First-principles data

Formula & Space group & Case & Method & Remark & Result \\
\hline
BaMgAsH & P4/nmm & neutral H_i, periodic cell with 32 atoms & revPBE0 & - & calculated ε(lowest unoccupied) − ε(highest occupied) 1.520 eV; total magnetization of the cell 0.999 μB; largest atomic spin magnetic moment 0.218 μB \\
Ta2W5Mo & Pbam & neutral V_Ta, periodic cell with 32 atoms & hybrid DFT (HSE06) & - & density of states N(E) averaged over approximately EF ± 0.4 eV 0.428 states/eV per atom \\
In4AlP2Sb3 & Imm2 & - & DFT (r2SCAN) & - & length of lattice vector a 4.382 Å; b-axis length 4.410 Å; unit-cell edge length c 30.98 Å; ρ_calc 5.066 g cm⁻³; mean distance to the closest neighbouring atom 2.662 Å; Al–neighbour distance averaged over the 4 closest atoms 2.577 Å \\
CaGe2O5 & P-1 & As_O (site 1 of 5), 1 out of 20 & hybrid DFT (HSE06) & doubtful: it includes the strain energy of another functional's geometry & substitution energy E_sub 6.91 eV \\